Calculated properties

Task: estimate the r2SCAN+rVV10 result for a Cl atom (bonded to 2 La of the surface; accepting an H bond from O) of reacted HCl (split into Cl (on La) and H (on O)) on bare hexagonal La2O3(0001) (coverage 0.83 per nm²) (remark: other products may be lower).
Answer: minimum adsorbate–substrate bond length d(Cl–La) 2.99 angstrom, Cl-La bond length to surface (max) 3.03 angstrom, hydrogen-bond distance to the H of the donor O–H group 2.43 angstrom and height h above the top non-H atom of the adsorbate-free slab 1.7 angstrom